First-principles data

rutile SnO2, Al incorporated on the Sn sublattice (Al_Sn), neutral, 1 unpaired electron
functional: DFT (PBEsol)
remark: sensitive to a small gap between the defect's levels
Al–O bond-stretching force constant (6 nearest O neighbours): 2.9 eV/Å²